First-principles data

crystal & system & method & aluminum–fluorine distance for the bond that the reaction forms [Å] & Al-F MBO (bond formed on reaction) \\
\hline
the transition state of the gas-phase ligand exchange ReF6 + Al(CH3)2Cl → ReClF5 + Al(CH3)2F & doublet path, step 2 of 2 & ωB97X-D3(BJ) & 1.72 & 0.82 \\